GeSi2N4 (space group Pm), +1.5% uniaxial strain along [010] by PET-OMAD-S (machine-learned potential) => average volume per atom 11.2 Å3/atom